Computed values

Calculations on Pd3Pt3Cu4 (space group P2/c) (SL with (m, n) = (2, 2)) with DFT (PBEsol) yield a bulk modulus of 214 GPa.